{"compound": "YAG (Y3Al5O12)", "space_group": "Ia-3d", "system": "W on Al's site, on the 16a site with 6 O neighbours at a mean 1.92 Å, with the pure elements as reservoirs", "method": "r²SCAN with HSE06 band edges", "remark": "not checked against measurements", "formation energy with Fermi level in mid gap [eV]": 4.17, "most stable charge with Fermi level in mid gap [e]": 2}
{"compound": "GeSi3", "space_group": "No. 115", "system": "Ta incorporated on the Ge sublattice (Ta_Ge), ordered compound, μi set to the pure elements", "method": "HSE06", "remark": "a hybrid suits this metal reservoir poorly; not checked against measurements", "formation energy with Fermi level in mid gap [eV]": 3.48, "most stable charge with Fermi level in mid gap [e]": 0.00, "formation energy with Fermi level at valence band top (charge +1) [eV]": 3.26, "formation energy with Fermi level at valence band top (charge 0) [eV]": 3.48, "formation energy with Fermi level at valence band top (charge -1) [eV]": 4.13}
{"compound": "molybdenite (MoS2)", "space_group": "No. 194", "system": "Fe interstitial (Fe_i), atoms exchanged with reservoirs of the pure elements", "method": "HSE06", "remark": "a lower state may be missing; a hybrid suits this metal reservoir poorly; not checked against measurements", "formation energy with Fermi level in mid gap [eV]": 1.36, "most stable charge with Fermi level in mid gap [e]": 1, "formation energy with Fermi level at valence band top (charge +2) [eV]": 0.17, "formation energy with Fermi level at valence band top (charge +1) [eV]": 0.63, "formation energy with Fermi level at valence band top (charge 0) [eV]": 1.86}
{"compound": "3C-SiC", "space_group": "F-43m", "system": "Nb on Si's site, with the pure elements as reservoirs", "method": "r²SCAN with HSE06 band edges", "remark": "not checked against measurements", "formation energy with Fermi level in mid gap [eV]": 2.20, "most stable charge with Fermi level in mid gap [e]": 1}